Calculated properties

r2SCAN run on NbCrSi(101̄0) surface (P6̄2m, No. 189) finished: surface energy σ = 2.79 J/m2
HSE06 run on stannite-type CuZn₂InSe₄ finished: κL along the highest-κL direction (BTE, HSE06, 300 K) = 8.06 W/mK
r2SCAN run on Zn₂InPN₄ (Pmn2₁, No. 31) finished: lattice thermal conductivity κa at room temperature from r2SCAN BTE calculations = 31.44 W/mK, κph(300 K) parallel to b from the Peierls–Boltzmann equation at the r²SCAN level = 23.62 W/mK, c-axis phonon thermal conductivity κph at room temperature (Boltzmann transport equation, r²SCAN meta-GGA) = 31.38 W/mK, thermal-conductivity-weighted median phonon mean free path at room temperature from r2SCAN BTE calculations = 367.5 nm, average LTC at room temperature excluding isotope scattering, from r2SCAN Boltzmann transport calculations = 29.58 W/mK, fractional four-phonon contribution to the inverse lifetime of heat-carrying phonons at room temperature from Boltzmann transport theory at the r2SCAN level = 3.7 %
r2SCAN run on Ag₂CdGeS₄ (Pna2₁, No. 33) finished: lattice contribution to the thermal conductivity at room temperature, maximized over direction (Boltzmann equation, r2SCAN functional) = 0.53 W/mK, average LTC at room temperature excluding isotope scattering, from r2SCAN Boltzmann transport calculations = 0.49 W/mK, fractional four-phonon contribution to the inverse lifetime of heat-carrying phonons at room temperature from Boltzmann transport theory at the r2SCAN level = 26.2 %, thermal-conductivity-weighted median phonon mean free path at room temperature from r2SCAN BTE calculations = 26.9 nm, lattice thermal conductivity κa at room temperature from r2SCAN BTE calculations = 0.45 W/mK, κph(300 K) parallel to b from the Peierls–Boltzmann equation at the r²SCAN level = 0.49 W/mK
r2SCAN+rVV10 run on Pb₂As₃O₆Br (P2₁/m, No. 11) finished: formation energy = -1.35 eV/atom
PBEsol run on Ni₃InSnSe₂(0001) surface (R3̄m, No. 166), spin polarization neglected finished: vacuum work function = 4.65 eV
r2SCAN run on Dy₂CO(101) surface (I4₁/amd, No. 141) finished: surface energy σ = 1.34 J/m2
anisotropic Eliashberg theory in r2SCAN run on Sc₂N (R3̄m, No. 166) finished: anisotropic Migdal–Eliashberg critical temperature Tc (r²SCAN, SOC-corrected where applicable) = 0.6 K
r2SCAN run on TaZn2Ga (P4/mmm) finished: K0 = 148 GPa
HSE06 run on K₂SnTe₂ (Cmc2₁, No. 36) finished: theoretical E_gap = 1.73 eV
r2SCAN run on Fe₅Al₆ (I4/mmm, No. 139) finished: rigidity modulus = 99 GPa, tensile modulus = 234 GPa
r2SCAN run on Ru2Al3 (I4/mmm) finished: average volume per atom = 13.6 Å3/atom
r2SCAN+rVV10 run on CaScSbTe (P6₃mc, No. 186) finished: formation energy = -1.43 eV/atom
HSE06 run on Ag₄Mo₅O₁₇ (P1̄, No. 2) finished: net magnetic moment μ = 0.00 μB per atom
r2SCAN run on Fe₄Co₈Ga₃Ge (Pm3̄m, No. 221) finished: rigidity modulus = 107 GPa, tensile modulus = 274 GPa
r2SCAN run on Ho₃OsO₇(110) surface (C222₁, No. 20) (remark: may be polar) finished: surface energy σ = 1.34 J/m2
strained cells' levels (r2SCAN, without spin-orbit coupling) run on Na3SbO4 (P2/c) finished: electron DP constant = 3.1 eV
strained cells' levels (r2SCAN, without spin-orbit coupling) run on GaAl3As4 (P-43m) finished: electron DP constant = 2.8 eV
r2SCAN run on Al₅Sb₃Te₃ (Pmm2, No. 25) finished: lattice thermal conductivity κa at room temperature from r2SCAN BTE calculations = 13.72 W/mK, κph(300 K) parallel to b from the Peierls–Boltzmann equation at the r²SCAN level = 5.40 W/mK, c-axis phonon thermal conductivity κph at room temperature (Boltzmann transport equation, r²SCAN meta-GGA) = 7.32 W/mK, thermal-conductivity-weighted median phonon mean free path at room temperature from r2SCAN BTE calculations = 59.4 nm, average LTC at room temperature excluding isotope scattering, from r2SCAN Boltzmann transport calculations = 9.25 W/mK, fractional four-phonon contribution to the inverse lifetime of heat-carrying phonons at room temperature from Boltzmann transport theory at the r2SCAN level = 17.0 %
Boltzmann equation in PET-MAD, on a structure that the potential relaxed and DFT didn't run on Ti₂CSe (P6₃/mmc, No. 194), temperature: 300 (remark: without scattering by electrons; metallic, and in good metals electrons carry most of the heat; the lattice part leaves out scattering by electrons, so may be too high) finished: mean lattice thermal conductivity κL at room temperature (BTE, machine learning potential) = 24.20 W/mK, largest principal value of the lattice thermal conductivity tensor at room temperature (machine learning interatomic potential, phonon BTE) = 25.99 W/mK, smallest eigenvalue of κ_lat (ML potential, phonon BTE, T = 300 K) = 20.62 W/mK, anisotropy factor κ_lat(max)/κ_lat(min) at room temperature from the BTE with MLIP force constants = 1.26, MLIP-BTE average κ_lat at room temperature with no isotope scattering = 30.46 W/mK, BTE-calculated a-axis lattice thermal conductivity κL at room temperature using a machine learning potential (MLP) = 25.99 W/mK
r2SCAN+rVV10 with independent particles and HSE06's gap, where absorption reaches 1 per μm run on BeZnSi₂P₄ (I4̄, No. 82) (remark: 0.99 eV above the gap) finished: photon energy at α = 1 × 10⁴ cm⁻¹ = 2.94 eV
r2SCAN run on YPd (Pnma, No. 62) finished: unscreened plasma frequency ωp from the r²SCAN functional = 3.80 eV, electrical resistivity of a square nanowire 8 nm wide at room temperature (r2SCAN) = 34.4 μΩ cm, Ziman resistivity ρe-ph at T = 77 K (r²SCAN) = 5.23 μΩ cm, electron transport lifetime τtr at room temperature (Drude model, r2SCAN) = 12.6 fs, temperature coefficient of the phonon-limited resistivity at room temperature in r2SCAN = 0.348 % per K, r2SCAN electrical resistivity anisotropy ratio (max/min) = 1.89
r2SCAN run on Cu₃TaSe₃S (R3m, No. 160) finished: net magnetic moment μ = 0.00 μB per atom
r2SCAN run on YPdZn (Pnma) finished: density = 7.44 g cm⁻³, energy relative to competing phases = -40 meV/atom, cohesive energy per atom = 4.00 eV/atom, DOS at EF = 0.47 per eV per atom